Simulation summary

With r2SCAN + SOC, we obtain for mobile electrons in O6Ti2Zr (Cm) a highest power factor normalised by the relaxation time at 300 K of 9.8 ×10¹⁰ W/(m K² s), a highest power factor normalised by the relaxation time at 600 K of 19 ×10¹⁰ W/(m K² s) and a highest power factor normalised by the relaxation time at 900 K of 23 ×10¹⁰ W/(m K² s). Calculations on mobile electrons in Sr(OH)Cl·4H2O (P-1) with HSE06 + SOC yield a highest power factor normalised by the relaxation time at 300 K of 3.0 ×10¹⁰ W/(m K² s), a highest power factor normalised by the relaxation time at 600 K of 8.2 ×10¹⁰ W/(m K² s) and a highest power factor normalised by the relaxation time at 900 K of 15 ×10¹⁰ W/(m K² s). With HSE06, we obtain for holes in NdBi2O4I (P4/mmm) a highest power factor normalised by the relaxation time at 300 K of 16 ×10¹⁰ W/(m K² s), a highest power factor normalised by the relaxation time at 600 K of 34 ×10¹⁰ W/(m K² s) and a highest power factor normalised by the relaxation time at 900 K of 59 ×10¹⁰ W/(m K² s). With HSE06 + SOC, we obtain for mobile electrons in AlH6K2Li (R-3m) a highest power factor normalised by the relaxation time at 300 K of 2.8 ×10¹⁰ W/(m K² s), a highest power factor normalised by the relaxation time at 600 K of 7.7 ×10¹⁰ W/(m K² s) and a highest power factor normalised by the relaxation time at 900 K of 14 ×10¹⁰ W/(m K² s). Calculations on mobile electrons in Ag2MgSe4Si (I-42m) with r2SCAN + SOC yield a highest power factor normalised by the relaxation time at 300 K of 1.6 ×10¹⁰ W/(m K² s), a highest power factor normalised by the relaxation time at 600 K of 4.5 ×10¹⁰ W/(m K² s) and a highest power factor normalised by the relaxation time at 900 K of 8.0 ×10¹⁰ W/(m K² s). With r2SCAN + SOC, we obtain for mobile electrons in beta-MoSi2 (P6222) (remark: The undoped crystal's own electrons and holes change the coefficient by 10 μV/K or more up to 10¹⁹ per cm³ at 300 K, up to 10²⁰ at 600 K and up to 10²⁰ at 900 K, and the second set's often at heavier doping and lower temperature too. Those values, of which some even have their sign reversed, hang on the gap, and on giving electrons and holes the same relaxation time. HSE06 gives these bands a gap of 0.54 eV) a highest power factor normalised by the relaxation time at 300 K of 7.6 ×10¹⁰ W/(m K² s), a highest power factor normalised by the relaxation time at 600 K of 18 ×10¹⁰ W/(m K² s) and a highest power factor normalised by the relaxation time at 900 K of 27 ×10¹⁰ W/(m K² s). Calculations on electrons in C8H4N4O2Pb (C2221) with HSE06 + SOC (remark: The electrons are so heavy that they may hop rather than move in bands, which the calculation assumes) yield a highest power factor normalised by the relaxation time at 300 K of 3.7 ×10¹⁰ W/(m K² s), a highest power factor normalised by the relaxation time at 600 K of 3.3 ×10¹⁰ W/(m K² s) and a highest power factor normalised by the relaxation time at 900 K of 3.3 ×10¹⁰ W/(m K² s). Calculations on mobile electrons in Ag2BeGeS4 (I-4) with r2SCAN + SOC yield a highest power factor normalised by the relaxation time at 300 K of 5.6 ×10¹⁰ W/(m K² s), a highest power factor normalised by the relaxation time at 600 K of 16 ×10¹⁰ W/(m K² s) and a highest power factor normalised by the relaxation time at 900 K of 26 ×10¹⁰ W/(m K² s). With r2SCAN + SOC, we obtain for p-type conduction in BLa3N2O3 (Pnma) a highest power factor normalised by the relaxation time at 300 K of 4.7 ×10¹⁰ W/(m K² s), a highest power factor normalised by the relaxation time at 600 K of 9.6 ×10¹⁰ W/(m K² s) and a highest power factor normalised by the relaxation time at 900 K of 12 ×10¹⁰ W/(m K² s). With r2SCAN + SOC, we obtain for electrons in HfNb3O6 (R-3) (remark: The undoped crystal's own electrons and holes change the coefficient by 10 μV/K or more up to 10¹⁸ per cm³ at 900 K, and the second set's often at heavier doping and lower temperature too. Those values hang on the gap, and on giving electrons and holes the same relaxation time. r2SCAN usually makes a gap too narrow. HSE06 gives these bands a gap of 2.00 eV; The electrons are so heavy that they may hop rather than move in bands, which the calculation assumes) a highest power factor normalised by the relaxation time at 300 K of 11 ×10¹⁰ W/(m K² s), a highest power factor normalised by the relaxation time at 600 K of 9.6 ×10¹⁰ W/(m K² s) and a highest power factor normalised by the relaxation time at 900 K of 7.7 ×10¹⁰ W/(m K² s). Calculations on mobile electrons in Bi2O6W (Aea2) with r2SCAN + SOC yield a highest power factor normalised by the relaxation time at 300 K of 6.6 ×10¹⁰ W/(m K² s), a highest power factor normalised by the relaxation time at 600 K of 14 ×10¹⁰ W/(m K² s) and a highest power factor normalised by the relaxation time at 900 K of 22 ×10¹⁰ W/(m K² s). With HSE06 + SOC, we obtain for mobile electrons in Cs2F6Pd (Fm-3m) a highest power factor normalised by the relaxation time at 300 K of 12 ×10¹⁰ W/(m K² s), a highest power factor normalised by the relaxation time at 600 K of 13 ×10¹⁰ W/(m K² s) and a highest power factor normalised by the relaxation time at 900 K of 11 ×10¹⁰ W/(m K² s).